PBE0-D3(BJ)/SMD//B3LYP-D4 predicts that cleavage of the Si-H bond of SiH-H by NH2O⁻ in aqueous solution, at an edge of a ten-atom cage cut from bulk Si and H-terminated to mimic a (100) face (with 3 extra explicit water molecules and 1 M etchant, via an associative route) (remark: this method missed its lab check; the change with temperature is unreliable) has a common logarithm of the transition-state theory (TST) rate per bond per second in 1 molar etchant at 80 °C of 1.5.
ωB97M-V/C-PCM//B3LYP-D4 predicts that the aqueous cleavage of the V-O bond of VO(OH)2-OVO(OH)2 (a cluster model of V2O5) by water (3 further explicit waters, in pure water, hydrolysis) (remark: this method missed its lab check; the change with temperature is unreliable; the metal has fewer neighbors than in many solids, so may react far more easily than its film; the metal may hold too few waters; ωB97M-V's barriers on metals are below measured ones; forms with a further bridge, which can be much lower, were left out) has a log₁₀(k_TST/s⁻¹) per bond (pure H₂O, 80 °C) of 3.8 and a log₁₀(k_TST/s⁻¹) per bond (pure H₂O, 160 °C) of 3.6.
PBE0-D3(BJ)/SMD//B3LYP-D4 predicts that the aqueous SiF3-OSiH3 + H3PO4 + H3O⁺ reaction (Si–O cleavage, SiO2 cluster model) (microsolvated by 3 additional H2O, c(preassociated etchant) = 1 mol/L, associative path) (remark: this method missed its lab check; the change with temperature is unreliable; rough, as its top isn't a saddle) has a log10 of the Eyring rate constant per bond (s⁻¹) at 80 °C and 1 M preassociated etchant of 2.7 and a log10 of the Eyring rate constant per bond (s⁻¹) at 160 °C and 1 M preassociated etchant of 2.8.
LC-ωPBE-D3(BJ)/SMD//B3LYP-D4 gives the wet-etch step in which liquid water breaks the Si-H bond of the silicon model cluster Si(SiH3)3-H (1 M etchant, no further explicit water, direct path not via an adduct) (remark: this method missed its lab check; the change with temperature is unreliable) a log₁₀(k_TST/s⁻¹) per bond (pure H₂O, 80 °C) of -16.7 and a log₁₀(k_TST/s⁻¹) per bond (pure H₂O, 160 °C) of -12.0.
LC-ωPBE-D3(BJ)/SMD//B3LYP-D4 predicts that the aqueous oxidation of the Si-Si bond of SiH(OH)2-SiH3 (a cluster model of silicon) by H2O2 with F⁻ (3 further explicit waters, etchant at 1 mol/L, its parts already together, multistep oxidation) (remark: this method missed its lab check; the change with temperature is unreliable) has a log10 of the Eyring rate constant per bond (s⁻¹) at 80 °C and 1 M preassociated etchant of -0.8.
LC-ωPBE-D3(BJ)/SMD//B3LYP-D4 gives the aqueous oxidation of the Si-Ge bond of SiH2(GeH3)-GeH3 (a cluster model of SiGe) by HO2⁻ (2 further explicit waters, etchant at 1 mol/L, multistep oxidation) (remark: this method missed its lab check; the change with temperature is unreliable; ωB97M-V's barriers for Ge and SiGe are far above those from measured etch rates) a common logarithm of the transition-state theory (TST) rate per bond per second in 1 molar etchant at 80 °C of -0.2.
ωB97M-V/SMD//B3LYP-D4 gives H2O2/F⁻ oxidation of the Ge-Ge bond in GeH2(GeH3)-GeH3, a cluster model of germanium, in water (1 mol dm⁻³ preassociated etchant, 3 further water molecules treated explicitly, oxidation in one elementary step) (remark: this method missed its lab check; the change with temperature is unreliable; ωB97M-V's barriers for Ge and SiGe are far above those from measured etch rates) a log10 of the Eyring rate constant per bond (s⁻¹) at 80 °C and 1 M preassociated etchant of -13.3.
PBE0-D3(BJ)/SMD//B3LYP-D4 gives hydrolytic cleavage of the tungsten–oxygen bond of the WO3 model compound WO2(OH)-OWO2OH facilitated by aqueous NH3 (hydrolytic pathway, 1 M etchant, 3 added explicit waters) (remark: this method missed its lab check; the change with temperature is unreliable; the vibrations don't confirm a saddle; the metal has fewer neighbors than in many solids, so may react far more easily than its film; the metal may hold too few waters; ωB97M-V's barriers on metals are below measured ones; forms with a further bridge, which can be much lower, were left out) a common logarithm of the transition-state theory (TST) rate per bond per second in 1 molar etchant at 80 °C of 5.4.
PBE0-D3(BJ)/SMD//B3LYP-D4 predicts that the aqueous oxidation of the Si-H bond of Si(CH3)3-H (a cluster model of hydrogen-rich SiC or SiCO) by HO2⁻ (explicit solvation by 3 extra waters, 1 molar etchant, oxidation in more than one elementary step) (remark: this method missed its lab check; the change with temperature is unreliable) has a common logarithm of the transition-state theory (TST) rate per bond per second in 1 molar etchant at 80 °C of -4.0.
LC-ωPBE-D3(BJ)/SMD//B3LYP-D4 predicts that the aqueous cleavage of the Si-Si bond of SiH(SiH3)2-SiH3 (a cluster model of silicon) by F⁻ (3 further explicit waters, etchant at 1 mol/L, associative path) (remark: this method missed its lab check; the change with temperature is unreliable) has a common logarithm of the transition-state theory (TST) rate per bond per second in 1 molar etchant at 80 °C of -8.1.
r2SCAN-D4/SMD//B3LYP-D4 gives OH⁻ attack on a Zn(OH)(H2O)2-TeH cluster representing ZnTe with Zn–Te bond rupture in aqueous medium (hydrolytic pathway, 1 M etchant, 3 added explicit waters) (remark: this method missed its lab check; the change with temperature is unreliable; the metal has fewer neighbors than in many solids, so may react far more easily than its film; the metal may hold too few waters; ωB97M-V's barriers on metals are below measured ones) a common logarithm of the transition-state theory (TST) rate per bond per second in 1 molar etchant at 80 °C of 6.5.
ωB97M-V/C-PCM//B3LYP-D4 gives rupture of the Sc-N linkage in the Sc(OH)2(H2O)-NHSc(OH)2(H2O) cluster (a model of ScN) by H2O2 with its O-O bond intact, in water (1 M etchant, 3 more waters treated explicitly, bond from the metal to the incoming group forms first) (remark: this method missed its lab check; the change with temperature is unreliable; the metal has fewer neighbors than in many solids, so may react far more easily than its film; the metal may hold too few waters; ωB97M-V's barriers on metals are below measured ones; forms with a further bridge, which can be much lower, were left out) a common logarithm of the transition-state theory (TST) rate per bond per second in 1 molar etchant at 80 °C of 4.3.
PBE0-D3(BJ)/SMD//B3LYP-D4 gives the aqueous cleavage of the Si-N bond of Si(OH)2F-NHSiH3 (a cluster model of silicon nitride) by HF with HCl (3 further explicit waters, etchant at 1 mol/L, its parts already together, associative path) (remark: this method missed its lab check; the change with temperature is unreliable; ωB97M-V's Si-N barriers are far below those from measured etch rates) a log10 of the Eyring rate constant per bond (s⁻¹) at 80 °C and 1 M preassociated etchant of 6.4.